Computed values

| compound | symmetry | system | functional | remark | result |
|---|---|---|---|---|---|
| TaN | P-6m2 | (11-20) surface, WC-type structure, 16.1 Å slab, relaxed in the 1×1 cell, cut between atomic planes 1.47 Å apart, with Ta and N outermost on both sides, for the outermost Ta atom | r²SCAN | r2SCAN probably overstates the clean faces' magnetism | atomic displacement along the outward surface normal from the bulk-truncated position -0.08 angstrom; in-plane shift Δr_∥ from the bulk lattice site 0.10 angstrom; net Bader charge 1.34 e; closest Ta-N contact 2.065 angstrom; on-site magnetic moment m 0.49 Bohr magnetons |
| V2B3 | Cmcm, No. 63 | - | r²SCAN + Boltzmann transport | this method missed its lab check | ρ_a(373 K), phonon-limited 17.9 μΩ-cm; ρ_ph along the b axis at 373 K 23.2 μΩ-cm; ρ_ph along the c axis at 373 K 14.8 μΩ-cm; orientationally averaged phonon-limited resistivity at 373 K 18.0 μΩ-cm |
| Al(CH3CH(CH2)CH3)3F* → Al(CH3CH(CH2)CH3)2F* + CH3CH(CH2)CH3* on the Al/Rh-terminated RhAl(110) surface | - | - | rev-vdW-DF2 | - | Al-C separation at the saddle point for the dissociating bond 2.65 angstrom; absolute value of the transition-state imaginary frequency, frozen slab 66 cm^-1; net adsorbate charge at the transition state from Bader analysis -0.65 e; zero-point energy contribution to the forward activation barrier 0.03 eV |
| organosilicate glass (SiCOH) with 25% of its bridges as Si-CH2-Si (Si32C16O48H32 model) | - | reaction Si-C + NH3 → Si-NH2 + H-C of one molecule with one Si-C bond, one bond chosen as representative, 1.87 Å long, coordination 2 O + 2 C at the attacked Si and 2 H + 2 Si at the leaving C, angles to the bond at that C 109°, 110°, 111° | PBE0-D3(BJ) on r²SCAN+rVV10 geometries | the same calculation in r2SCAN+rVV10 missed its lab check on reaction energies; the glass is a bond-switching model | product-state energy with the free molecule plus empty glass as the zero of energy (negative = more stable) 0.14 eV |
| a single Ti adatom at a close-packed step of Cu(100) | - | - | transition-state theory on PBEsol with r²SCAN+rVV10's prefactor | the same calculation in r2SCAN+rVV10 missed its lab check on barriers | hop-over (roll-over) step-descent rate per path at 25 °C 9.4e-08 s⁻¹; hop-over (roll-over) step-descent rate per path at 100 °C 0.00086 s⁻¹; hop-over (roll-over) step-descent rate per path at 250 °C 28 s⁻¹; hop-over (roll-over) step-descent rate per path at 400 °C 8800 s⁻¹ |
| InGaZnO4 (amorphous, low density, 5.24 g/cm³) | - | metal with a share of the trapped electrons at an O vacancy holding one H (charge -1; with two electrons trapped on metals) | LAK ΔSCF on r²SCAN geometries | not checked against measurements; a learned potential made the glass; some sites may ionize in a larger cell; most sites are probably less stable than at charge +1 | Ga 2p ΔBE spread (1σ over the 7 selected sites that are Ga) 0.27 eV; Zn 2p ΔBE spread (1σ over the 8 selected sites that are Zn) 0.34 eV |
| amorphous In-Zn mixed oxide with a molar In-to-Zn ratio of 1:1 | - | O atom (bonded to 3 In and 1 Zn at 2.00 to 2.26 Å), sample 4, generated by quenching, no defect introduced | r²SCAN with semicore states | such values missed their lab check; a learned potential made the glass | ¹⁷O NMR quadrupolar coupling parameter C_Q -1.22 MHz |
| In-Ga-Zn oxide (amorphous, 5:1:6 metal atomic ratio) | - | O atom (neighbours Ga at 1.86 Å (which has 4 O), In at 2.12 Å (5 O), In at 2.28 Å (6 O), In at 2.47 Å (5 O); 2.33 Å from the defect) at interstitial H (charge -1; as H on metal; nearest metals In at 1.9 Å, Zn at 1.9 Å, Zn at 2.4 Å, In at 2.5 Å and Ga at 3.2 Å) | r²SCAN ΔSCF | not checked against measurements; a learned potential made the glass; usually not the lowest form at this charge; without the cell's charged background, about 0.2 eV higher per unit of positive charge | O 1s core-level shift (CLS) from the mean O binding energy in the pristine film 0.17 eV |
| zinc blende gallium monoarsenide | F-43m, No. 216 | strontium substituting for gallium (Sr_Ga), 1×10²⁰ cm⁻³ defects in the -1 charge state, Sr displaced from the lattice site on relaxation, without phonon–carrier scattering | r²SCAN + T-matrix and Boltzmann transport | this method missed its lab check on dopants that give free carriers; the defect's scattering is probably a little low; rough, as an atom is too loosely held to be harmonic | phonon thermal conductivity at 300 K with defect-induced force-constant changes but no mass difference 16.7 W m-1 K-1 |
| the reaction CO* → C* + O* on Al/Sc-terminated Al3Sc(111) | - | - | harmonic transition-state theory on optB88-vdW//rev-vdW-DF2 | the same calculation in rev-vdW-DF2 missed its lab check on barriers; no saddle, as the path falls straight to the products | log₁₀ of the forward rate constant k_f (s⁻¹) at 200 °C 8.1; log₁₀ of the forward rate constant k_f (s⁻¹) at 300 °C 8.7; log₁₀ of the forward rate constant k_f (s⁻¹) at 400 °C 9.2; base-10 logarithm of the reactive sticking coefficient at 300 °C 0.0 |
| an isolated pair of neutral Ne and Ba atoms | - | lowest electronic state found, spin-unrestricted | scalar-relativistic r²SCAN | - | ⟨S²⟩(R = 3.25 Å) 0.00; ⟨S²⟩(R = 3.5 Å) 0.00 |
| OH-terminated α-Al2O3(0001) with 15.3 bridging OH nm⁻² | - | band of the C-H stretch of CH3 bonded to O (one mode per cell) at the reacting site after the step O-H* + Hf(MeCp)2Me(OMe) → O-Hf(MeCp)2(OMe)* + CH4, 1.4 nm² supercell | rev-vdW-DF2 | not checked against measurements; the product may have lower forms | I_IR per cell (E ⊥ surface) 12 km/mol |
| Ir(111)-(2×2)-O (θ = 1/4, fcc sites) | - | C atom (in C5H4N; bonded to H and 2 C; one of 3 alike) of reacted pyridine (split into C5H4N (on Ir and O) and H (on Ir)), areal coverage of 0.98 per square nanometer | RPBE ΔSCF on r²SCAN+rVV10 geometries | its lab check passed, but had no case like this; other products may be lower | C 1s core-level binding energy relative to E_F (calibrated against one experimental peak) 283.93 eV |
| free pair of neutral lutetium and thallium atoms | - | lowest electronic state found, unrestricted calculation | scalar-relativistic r²SCAN | - | 2M_S at R = 1 Å 2; 2M_S at R = 1.1 Å 2; 2M_S at R = 1.2 Å 4; 2M_S at R = 1.3 Å 4; 2M_S at R = 1.4 Å 4; 2M_S at R = 1.5 Å 4 |
| bond scission of adsorbed MoO(OH)Cl2 that gives MoO2Cl2* and H* on molybdenum (110) | - | - | RPBE//rev-vdW-DF2 | this method puts whole depositions too far uphill | energy change of the surface reaction, each species adsorbed on its own -1.03 eV |
| the gas-phase dissociation RuCpH(CO)2⁺ → RuH(CO)2 + Cp⁺ | - | - | ωB97M-V//ωB97X-D3(BJ) | not checked against measurements | 0 K dissociation energy 5.11 eV |
| ZrN | Fm-3m | free-standing 1.83 nm thick (100) film, 8 atomic layers | r²SCAN | not checked against measurements | energy ΔE above the bulk crystalline phase (T = 0 K) 0.126 eV/atom; surface excess energy based on nominal area at 0 K 1.54 J/m^2 |
| (2,4-dimethylpentadienyl)(ethylcyclopentadienyl)ruthenium adsorbed on bare β-Mo2N(001) | - | coverage 0.69 × 10¹⁴ cm⁻², molecular state | r²SCAN+rVV10 | partly dissociated, with a bond stretched by over 18%; the surface is metastable, as it has a lower form | net atoms-in-molecules (Bader) charge on the adsorbate -1.43 e; Δφ upon adsorption -0.65 eV |
| Si(111) covered by 1 ML H (one per top Si atom) | - | etch step (*Si)SiF3 + HF(g) + H2O(g) → *SiH + H2O(g) + SiF4(g) (HF breaking the last Si-Si back bond, with H2O as the proton's relay; once the site has reacted with 2 HF), surface unit cell of 1.15 nm² | transition-state theory on rev-vdW-DF2//r²SCAN+rVV10 | r2SCAN+rVV10 missed its lab check on barriers; a lower path may exist | log10(k/s⁻¹) from the adsorbed state at 25 °C -4.5; log10(k/s⁻¹) from the adsorbed state at 250 °C 2.8; log10(k/s⁻¹) from the adsorbed state at 600 °C 6.6 |
| Pt(111) + 3.7 Br/nm² (adsorbed on the bare surface) | - | reaction HBr(g) → Br(surface) + 1/2 H2(g), surface unit cell of 0.80 nm² | r²SCAN+rVV10 | this method missed its lab check; r2SCAN+rVV10's magnetism here may be an artefact | coverage-averaged reaction energy, 0 → this coverage -1.16 eV |
| In-Ga-Zn oxide (amorphous, 2:1:2 metal atomic ratio) | - | In atom (neighbours O at 2.10, 2.12, 2.17, 2.19 and 2.25 Å; nearest metal In at 3.24 Å; 2.22 Å from the defect) at an O vacancy (charge +1; the missing O was bonded to 2 In, 1 Ga and 1 Zn; nearest metals Zn at 1.9 Å, In at 2.2 Å, Ga at 2.4 Å, In at 2.6 Å and Zn at 3.1 Å) | HSE06 on r²SCAN geometries | not checked against measurements; a learned potential made the glass; it may ionize in a larger cell; this method's Ga and In couplings were 30 to 70% too small in two measured radicals; the isotropic part lacks core polarization; this form is never the stable one in HSE06 | isotropic hyperfine interaction with the indium-115 nucleus 628 MHz; A_min(¹¹⁵In) (hyperfine principal value of smallest magnitude) 614 MHz; second-strongest principal hyperfine coupling to the indium-115 nucleus 616 MHz; largest-magnitude principal value of the ¹¹⁵In hyperfine tensor 655 MHz |
| reaction HF + GeH3(GeH3) → GeH3F + GeH4 in aqueous solution | - | 1 M undissociated species in pure water, implicit solvent only | ωB97M-V/C-PCM//B3LYP-D4 | checked against only a few measurements | ΔG at 25 °C -23.3 kJ mol⁻¹ |
| aqueous conversion of [YF2(H2O)6]⁺ (dodecahedral, singlet) to [YF2(H2O)7]⁺ (capped square antiprismatic, singlet) | - | reaction balanced with liquid water | r²SCAN-D4/SMD//B3LYP-D4 with no outer waters | not checked against measurements | ΔG⦵ at 25 °C 16.3 kJ mol⁻¹ |
| HfO2/SiO2/(001) Si heterostructure | - | Si atom (bonded to 1 H at 1.49 Å, 2 O at 1.62 to 1.63 Å and 1 Si at 2.37 Å; bonded to the added H; 0.1 Å into the Si from the Si/SiO2 interface at the channel's upper face) at interstitial H (charge 0; spin moment 1 μB; 0.2 Å into the Si from the Si/SiO2 interface at the channel's upper face) in a stack | r²SCAN ΔSCF on HSE06 geometries | atoms' shifts narrowly missed their lab check; one small model of the interface; the mean of any spin-split line; the frozen core made Si's shifts 12% too large in test molecules | defect-induced shift in the Si 2p binding energy of the same atom 0.03 eV |